DFT results

TiTaNb$_{2}$ [#225], in the unit cell of TiTaMo$_{2}$ by DFT (PBEsol) => mean distance to the nearest neighbour 2.737 Å, mean distance from the Nb site to its 8 nearest neighbours 2.737 Å
CrAl$_{2}$ScN [#123], in the unit cell of CrFe$_{2}$ScN by DFT (PBEsol) => mean distance to the nearest neighbour 2.056 Å, mean distance from the Al site to its 2 nearest neighbours 1.895 Å